Computed values

## unsupported (1̄11) nanosheet comprising 6 cationic layers of m-ZrO₂ (P21/c), with 2 H2O taken up on each face, doped with 1 Al for Zr and 1 interstitial H per 44 Å² cell, dopants in the outermost cation layer
r²SCAN+rVV10 results
remark: not checked against measurements
Al solution energy with α-Al2O3 and H₂O as reactants and monoclinic ZrO₂ as product: 0.123 eV per Al